With TASK on r2SCAN geometries, we obtain for InAs:C (F-43m, N_C = 5.6×10²⁰ cm⁻³, 3.12% of As sites) (periodic doping, neutral charge state, lattice vectors held at pristine r2SCAN+rVV10 values, SOC off) (remark: not checked against measurements) a band velocity renormalization v/v$_{undoped}$ at the Fermi surface (corrected for Brillouin-zone folding) of 0.97, a spectral weight of the band crossing E$_F$ after unfolding of 97 %, a C character of the band at the Fermi surface of 1.8 % and a site-projected band weight at the Fermi surface (replaced atom, before doping) of 2.3 %.
With r2SCAN, we obtain for the 4H polytype of SiC (P6₃mc) with germanium substituted for 6.25% of its carbon atoms (3.0×10²¹ dopants per cm³) (r2SCAN cell dimensions of the dopant-free crystal, periodic neutral dopants, h site 4-fold coordinated by Si, local point group 3m, spin-orbit effects excluded) (remark: not checked against measurements; another form is close in energy, and other methods may prefer it) a zone-folding-corrected conduction-band group velocity relative to the undoped band's, at the Fermi level that one electron per dopant would give of 0.97, a spectral weight of the unfolded conduction band at the level corresponding to one electron per dopant of 80 %, a Ge character of the conduction band at the Fermi level corresponding to one electron per dopant of 5.2 % and a wavefunction weight of the undoped conduction band on the replaced atom, at the nominal Fermi level for one electron per impurity atom of 1.5 %.
Calculations on Ge:Sn (Fd-3m, [Sn] = 6.8×10²⁰ cm⁻³, 1.56% of Ge sites) (periodic dopants in charge state q = 0, undoped lattice parameters from r2SCAN, w/o SOC, CB edge taken as E$_c$(L)) with HSE06 on r2SCAN geometries (remark: not checked against measurements) yield a zone-folding-corrected conduction-band group velocity relative to the undoped band's, at the Fermi level that one electron per dopant would give of 1, a spectral weight of the unfolded conduction band at the level corresponding to one electron per dopant of 98 %, a Sn character of the conduction band at the Fermi level corresponding to one electron per dopant of 0.8 % and a wavefunction weight of the undoped conduction band on the replaced atom, at the nominal Fermi level for one electron per impurity atom of 1.6 %.
Calculations on heavily As-doped Si$_3$Ge (P-4m2) with 0.694% substitution on the Si sublattice (2.5×10²⁰ cm⁻³) (ordered alloy, periodic array of neutral dopants, site beside 2 Si and 2 Ge, at the undoped r2SCAN lattice, site symmetry mm2, no spin-orbit coupling) with LAK on r2SCAN geometries (remark: not checked against measurements; another form is close in energy, and other methods may prefer it) yield a band velocity renormalization v/v$_{undoped}$ at the Fermi surface (corrected for Brillouin-zone folding) of 0.99, a spectral weight of the band crossing E$_F$ after unfolding of 97 %, an As character of the band at the Fermi surface of 1.6 % and a site-projected band weight at the Fermi surface (replaced atom, before doping) of 0.5 %.
Calculations on heavily Sb-doped ZnO (P6₃mc) at a doping level of 8.8×10²⁰ cm⁻³ (2.08% of Zn replaced) (neutral dopants in a periodic supercell, lattice constants fixed at the undoped r2SCAN values, 3m site symmetry, without SOC) with r2SCAN (remark: not checked against measurements; another form is close in energy, and other methods may prefer it) yield a band velocity renormalization v/v$_{undoped}$ at the Fermi surface (corrected for Brillouin-zone folding) of 0.91, a spectral weight of the band crossing E$_F$ after unfolding of 84 %, a Sb character of the band at the Fermi surface of 3.7 % and a site-projected band weight at the Fermi surface (replaced atom, before doping) of 0.9 %.
Calculations on Ge:Al (Fd-3m, [Al] = 2.0×10²⁰ cm⁻³, 0.463% of Ge sites) (periodic dopants in charge state q = 0, undoped lattice parameters from r2SCAN, w/o SOC, CB edge taken as E$_c$(L)) with LAK on r2SCAN geometries (remark: not checked against measurements) yield a band velocity renormalization v/v$_{undoped}$ at the Fermi surface (corrected for Brillouin-zone folding) of 0.99, a spectral weight of the band crossing E$_F$ after unfolding of 97 %, an Al character of the band at the Fermi surface of 0.6 % and a site-projected band weight at the Fermi surface (replaced atom, before doping) of 0.5 %.
With LAK on r2SCAN geometries, we obtain for heavily In-doped Si$_3$Ge (P-4m2) with 2.08% substitution on the Ge sublattice (2.5×10²⁰ cm⁻³) (ordered alloy, neutral dopants in a periodic supercell, undoped r2SCAN lattice parameters, without SOC) (remark: not checked against measurements) a band velocity renormalization v/v$_{undoped}$ at the Fermi surface (corrected for Brillouin-zone folding) of 0.93, a spectral weight of the band crossing E$_F$ after unfolding of 77 %, an In character of the band at the Fermi surface of 5.5 % and a site-projected band weight at the Fermi surface (replaced atom, before doping) of 0.7 %.
Calculations on ZnO (hexagonal, P63mc) with 2.78% Be occupancy on the Zn site (1.2×10²¹ cm⁻³) (periodically doped with neutral impurities, r2SCAN cell parameters from before doping, excluding SOC) with r2SCAN (remark: not checked against measurements) yield a zone-folding-corrected conduction-band group velocity relative to the undoped band's, at the Fermi level that one electron per dopant would give of 0.99, a spectral weight of the unfolded conduction band at the level corresponding to one electron per dopant of 98 %, a Be character of the conduction band at the Fermi level corresponding to one electron per dopant of 0.4 % and a wavefunction weight of the undoped conduction band on the replaced atom, at the nominal Fermi level for one electron per impurity atom of 1.2 %.